Task: estimate the ωB97M-V//r2SCAN+rVV10 result for the reaction O-H* + Mo(cht)(CO)3 → O-Mo(CO)3(cht·H)* (Mo(cht)(CO)3 = tricarbonyl(cycloheptatriene)molybdenum) at a full inhibitor layer of trimethoxy(propyl)silane (bound by Si(nPr)(OMe)3 + H* → SiC5H13O2* + CH4O; 2.8 per nm²) on amorphous SiO2 with 4.1 OH per 100 Å² of surface (slab cell with a surface area of 1.45 nm²) (remark: not checked against measurements; from a constrained structure, not a true saddle; one patch of a glass that a learned potential made; the slab has a lower form).
Answer: transition-state energy (relative to the separated reactants) 2.29 eV, activation barrier (from the adsorbed state) 2.94 eV and shift of the transition-state energy by the inhibitor (inhibited less uninhibited surface, each at its best site) 2.26 eV